DFT results

crystal  symmetry  case  method  remark  result
ferroelectric orthorhombic (Pca2_1) Hf0.5Zr0.5O2(111) sandwiched between short-circuited Rh(111) electrodes  -  6 cation planes thick, ordered alloy, fcc Rh strained to fit the film, abrupt single-domain model, polarization counted from cubic fluorite, polarized from bottom to top, with one O vacancy just under cation plane 2 from the bottom (by its place in the cubic fluorite), on a site that is fourfold in the bulk, one per 45 Å², neutral cell  r²SCAN+rVV10  not checked against measurements; the defect is spread over several sites  defect formation energy of the vacancy (chemical potential from O2 at 0 K, no correction applied) 4.97 eV; Bader electron transfer ΔN (defect → bottom-electrode atoms) 0.77; excess Bader electron count due to the defect, summed over the top electrode's own atoms 0.04
cleavage of Al(CH3)3I* into Al(CH3)2I* and CH3* on γ-TiAl(110) terminated by Al  -  -  optB88-vdW//rev-vdW-DF2  the same calculation in rev-vdW-DF2 missed its lab check; only an estimate, as no saddle converged; a reactant or product has no intact minimum; further bonds break past the saddle  forward activation barrier from the adsorbed reactant 0.40 eV
GaEt3 adsorbed on Si(111), with one H on each top Si atom  -  0.87 intact molecules per nm²  r²SCAN+rVV10  -  surface distortion energy 0.01 eV; E(adsorbate in adsorbed geometry) − E(relaxed free adsorbate) 0.02 eV; interaction energy of the deformed adsorbate and surface -0.55 eV; Ec^nl contribution to E_ads -0.39 eV
isolated Na⁰–Al⁰ atom pair  -  lowest electronic state found, relative to the separated-atom limit  scalar-relativistic Hartree-Fock  not checked against measurements  interatomic potential energy U(r) at r = 1.4 Å 9.712 eV; interatomic potential energy U(r) at r = 1.5 Å 7.472 eV; interatomic potential energy U(r) at r = 1.6 Å 5.810 eV; interatomic potential energy U(r) at r = 1.8 Å 3.535 eV; interatomic potential energy U(r) at r = 2 Å 2.143 eV; interatomic potential energy U(r) at r = 2.2 Å 1.114 eV
zinc-blende ZnTe  -  Co dopant on a Zn site  DD-RSH-CAM  a charge may not be stable; this method missed its lab check  most positive stable charge 0.00 e; minimum stable charge state -1 e
substrate-free film of 10 cation planes cut parallel to (110) from a halite-type MgO crystal (Fm-3m)  -  2×2 supercell, 2 HF adsorbed on each surface per 50 Å² cell  one-shot HSE06 on r²SCAN+rVV10 orbitals and geometries  this method missed its lab check; sensitive to the arrangement of H; the k-mesh can miss a band edge  E_vac − E_VBM(bulk) averaged over both surfaces 7.88 eV
O vacancy in amorphous In–Ga–Zn–O with a cation ratio In:Ga:Zn of 3:2:1  -  -  DD-PBE0  a learned potential made the glass; not checked against measurements; only 14 of 32 sites gave a value; in r2SCAN it would probably ionise first at most sites; a larger cell would probably lower r2SCAN's barrier at most sites  standard deviation among sites of the lowest single-hop migration barrier of the vacancy, charge state 0 0.57 eV
5-layer stack of GaS in AbbA BccB AbbA BccB AbbA stacking  -  stacking written from the bottom layer up, anion sites capitalized  HSE06 on r²SCAN+rVV10 geometries  not checked against measurements  theoretical VBM–CBM gap 2.52 eV
bond scission of adsorbed MoI3 that gives MoI2* and I* on molybdenum (111)  -  -  harmonic transition-state theory on RPBE//rev-vdW-DF2  -  log10 of the forward rate constant in s⁻¹ at 200 °C 8.6; log10 of the forward rate constant in s⁻¹ at 300 °C 9.2; log10 of the forward rate constant in s⁻¹ at 400 °C 9.7; log10 kb (s⁻¹ per site, unit coverages) at 300 °C 8.4
C  Fd-3m  in tension along [211], other stresses relaxed  PBEsol  not checked against measurements  critical engineering strain εc at peak tensile stress 14 %
clean GaN(0001) 2x2, Ga adatom model  -  reaction GeH4(g) → GeH3* + H* (dissociative adsorption; GeH3 goes to the Ga rest atom and H to the Ga adatom) at an adatom and the nearest rest atom (bare Ga and bare Ga), 1.05 nm² supercell  transition-state theory on rev-vdW-DF2//r²SCAN+rVV10  r2SCAN+rVV10 missed its lab check on barriers  log rate (base 10, s⁻¹ per free site) with the gas at 1 Torr as the initial state, at 700 °C 3.1; log rate (base 10, s⁻¹ per free site) with the gas at 1 Torr as the initial state, at 900 °C 3.3; log rate (base 10, s⁻¹ per free site) with the gas at 1 Torr as the initial state, at 1100 °C 3.4; log10 k (s⁻¹) for barrier crossing from the adsorbed state, 700 °C 10.3; log10 k (s⁻¹) for barrier crossing from the adsorbed state, 900 °C 10.7; log10 k (s⁻¹) for barrier crossing from the adsorbed state, 1100 °C 11.0
HZO  Cmmm, orthorhombic  Pb dopant on a Zr site  r2SCAN  -  Bader charge of the Pb atom in charge state 0 2.24 e; Bader charge of the Pb atom in charge state -2 1.43 e
the reaction CH3N(CH2)CH3* → CH3N(CH)CH3* + H* on Ru(0001)  -  -  RPBE//rev-vdW-DF2  not checked against measurements  energy change of the surface reaction, each species adsorbed on its own -0.22 eV
LiPtIn2  Fm-3m, cubic  -  r2SCAN  -  a-axis length 6.543 Å
gaseous Nb(OH)2⁺  -  triplet, cation of: dihydroxoniobium  ωB97X-D3(BJ)  -  center-to-ligand Nb-O separation 1.850 Å; O–Nb–O valence angle 179 degrees
O-deficient, Ba-doped monoclinic Hf0.5Zr0.5O2 (P21/c), 3.12% of cation sites holding Ba and 1.56% of O sites empty for charge neutrality  -  film constrained in plane to the (111) net of the polar phase, biaxially strained by -1%, own lowest-energy orientation, alloy modeled by one Zr16Hf15BaO63 SQS  r²SCAN+rVV10  not checked against measurements; the monoclinic phase is strongly distorted  shortest pseudocubic lattice parameter 5.083 Å; bpc (apc ≤ bpc ≤ cpc) 5.163 Å; longest pseudocubic lattice constant 5.379 Å
Ca2Pt2Cd  Immm, orthorhombic  r2SCAN-relaxed structure, a < b < c  HSE06  -  (ρ₀λ)_a, constant mean free path 11.4 ×10⁻¹⁶ Ω m²; ρ₀λ product along b (constant mean free path approximation) 14.6 ×10⁻¹⁶ Ω m²; (ρ₀λ)_c, constant mean free path 20.6 ×10⁻¹⁶ Ω m²; ρ0λ from the directionally averaged conductivity in the constant-mean-free-path approximation 14.7 ×10⁻¹⁶ Ω m²
clean Si0.75Ge0.25(001)-2×1  -  band of the Si-Ge stretch of GeH3 bonded to Si (mixed with the motion of the slab's own bonds; one mode per cell) at the reacting site after the step GeH4(g) → GeH3* + H* (at the two atoms of one dimer (bare Si and bare Si)), 2.4 nm² cell  PBEsol  not checked against measurements; the product may have lower forms; rough, from few k-points  IR band intensity per simulation cell (sum over both field directions parallel to the surface) 0.1 km/mol
5-layer stack of GaSe in AbbA BccB CaaC AbbA BccB stacking  -  stacking written from the bottom layer up, anion sites capitalized  HSE06 on r²SCAN+rVV10 geometries  not checked against measurements  site-averaged electrostatic potential difference φ_2 − φ_1 (layers indexed bottom to top) -6.8 mV; site-averaged electrostatic potential difference φ_3 − φ_2 (layers indexed bottom to top) -15.1 mV; site-averaged electrostatic potential difference φ_4 − φ_3 (layers indexed bottom to top) -16.3 mV; site-averaged electrostatic potential difference φ_5 − φ_4 (layers indexed bottom to top) -24.3 mV
bixbyite-type In2O3(111) with 3.4 HCl per nm² adsorbed on the clean surface  -  1.78 nm² supercell  r²SCAN+rVV10  from a provisional projection  mean ICOHP of the intact O–In back bonds before modification, for surface O bonded to 1 H of the added atoms -4.18 eV; average O-In back-bond ICOHP after surface modification (unbroken bonds, surface O with 1 added H) -2.76 eV
(001)-oriented monoclinic ZrO2 on amorphous SiO2  -  O atom (bonded to 2 Si at 1.64 Å with an angle of 143°; 5.1 Å into the amorphous SiO2 from the interface) in a stack  r²SCAN ΔSCF on HSE06 geometries  atoms' shifts narrowly missed their lab check; one small model of the interface; includes this model's interface dipole  O 1s core-electron binding energy (CEBE) minus its mean inside the monoclinic ZrO2 2.24 eV
IGZO  P2/m, monoclinic  Tc dopant on a Ga site, Ga and Zn ordered in rows, charge +3, spin 1/2, about Cs symmetry, nucleus: Tc with 5 O at 1.76 to 2.11 Å, part of the defect and with the most spin  DD-PBE0 on HSE06 geometries  not checked against measurements  quadrupole coupling eQVzz/h of ⁹⁹Tc 37.4 MHz
gaseous Mo(NMe2)4  -  name: tetrakis(dimethylamido)molybdenum  ωB97M-V//ωB97X-D3(BJ)  -  Mo 4d AO contribution to the ionized MO (vertical ionization) 91 %; C 2p AO contribution to the ionized MO (vertical ionization) 6 %; √⟨r²⟩ of the orbital emptied upon vertical ionization 1.4 Å
gas-phase reaction MoH2Cp2 + SiF(OSiH3)3 → MoHCp2F + SiH(OSiH3)3  -  second reactant: a molecular model of a fluoride; surface modeled: silica  ωB97M-V//ωB97X-D3(BJ)  not checked against measurements  reaction enthalpy ΔHr (298 K) 141.7 kJ mol⁻¹; reaction Gibbs energy ΔrG at 100 °C and 1 bar 140.4 kJ mol⁻¹; reaction Gibbs energy ΔrG at 200 °C and 1 bar 139.9 kJ mol⁻¹; reaction Gibbs energy ΔrG at 300 °C and 1 bar 139.4 kJ mol⁻¹; reaction Gibbs energy ΔrG at 400 °C and 1 bar 138.9 kJ mol⁻¹
fcc Cu(111) / Mo-terminated A15 Mo3Si(001) junction  -  bottom layer named first, 17:4 surface-cell coincidence, residual strain ≤ 1.9%, close-packed rows at 7° to those of the preceding crystal  PBEsol  the same calculation in r2SCAN missed its lab check; an idealized interface; a lower structure may exist  work of adhesion of Mo3Si on Cu 3.83 J/m²
In interstitial in a-Ta2O5  -  charge state +2, averaged over the lowest-energy site in each cell  r2SCAN  a learned potential made the glass  Bader charge of In 1.50 e; total magnetization 1 μ_B
amorphous SiO2 capped with amorphous HfO2  -  Si atom (bonded to 4 O at 1.58 to 1.63 Å; 3.4 Å from the defect's centre; 1.5 Å into the amorphous SiO2 from the interface) at Ti on Hf's site (charge 0; 0.4 Å into the amorphous HfO2 from the interface) in a stack  PBEsol ΔSCF on HSE06 geometries  atoms' shifts narrowly missed their lab check; one small model of the interface; the frozen core made Si's shifts 12% too large in test molecules  Si 2p CLS vs. the same atom with the defect absent -0.15 eV; initial-state contribution to the Si 2p core-level shift relative to the same atom without the defect -0.10 eV; final-state component of the Si 2p CLS vs. the same atom in the defect-free cell -0.05 eV
freestanding (11-20)-oriented α-Al2O3 (corundum structure, R-3c) film 6 cation layers thick  -  H2O adsorbed on both surfaces at 1 per 36 Å² each, indexed to lattice parameters 4.8, 4.8 and 13.0 Å  r²SCAN+rVV10  the same calculation in HSE06 missed its lab check; sensitive to the arrangement of H; the k-mesh can miss a band edge  E_vac − E_VBM(bulk) averaged over both surfaces 7.01 eV
a-In–Ga–Zn–O with cation ratio In:Ga:Zn = 4:2:3  -  O atom (neighbours Ga at 1.84 Å (which has 3 O), Zn at 1.90 Å (4 O), In at 2.08 Å (5 O); 2.02 Å from the defect) at an O vacancy holding one H (charge +1; as H on metal; the missing O was bonded to 2 In and 2 Ga; nearest metals Ga at 1.8 Å, Ga at 2.1 Å, In at 2.5 Å, In at 2.5 Å and Zn at 3.2 Å)  LAK on r²SCAN geometries  such values missed their lab check; a learned potential made the glass  ¹⁷O QCC (C_Q) 5.25 MHz; EFG asymmetry parameter η 0.22
rutile SnO2  P42/mnm  In on Sn's site, charge -1, no free-carrier scattering, 1e20 defects/cm³, 300 K, relaxation-time approximation  r²SCAN + T-matrix and Boltzmann transport  this method missed its lab check on dopants that give free carriers; the defect's scattering is probably a little low  phonon frequency at 50% thermal conductivity accumulation 2.9 THz; mean free path below which phonons carry 50% of the heat 81 nm
amorphous SiO2 after drying, with exposed, strained Si and a free OH coverage of 1.4 per nm²  -  reaction Hf(NEtMe)4 → Hf(NEtMe)3* + NEtMe* (with further changes of bonds, opening one of the surface's Si-O bonds; Hf(NEtMe)4 = tetrakis(ethylmethylamido)hafnium), in-plane cell area 1.45 nm², pressure of the gas 10 Pa  transition-state theory on rev-vdW-DF2//r²SCAN+rVV10  this method missed its lab check on sticking probabilities; a higher saddle may lie on the way; an upper limit; no saddle was found; one patch of a glass that a learned potential made; other bonds change too; the slab has a lower form  log10 of the net turnover frequency in s⁻¹ at 150 °C, neglecting competing reactions 4.1; log10 of the net turnover frequency in s⁻¹ at 250 °C, neglecting competing reactions 4.1; log10 of the net turnover frequency in s⁻¹ at 350 °C, neglecting competing reactions 4.0; log10 of the net turnover frequency in s⁻¹ at 450 °C, neglecting competing reactions 4.0
fluorosilicate glass (SiOF) with 7 atomic percent fluorine (model composition Si36F8O68)  -  reaction Si-O + H2 → Si-H + H-O of one molecule with one Si-O bond, for one representative 1.62 Å Si–O bond, attacked Si coordinated by 4 O, leaving O by 2 Si, Si–O–Si angle 128°  r²SCAN+rVV10  the glass is a bond-switching model  zero-point energy correction to the pre-reaction complex energy (relative to the free gas and the empty glass) 0.02 eV; ΔZPE of reaction (vs. free molecule + bare glass) 0.25 eV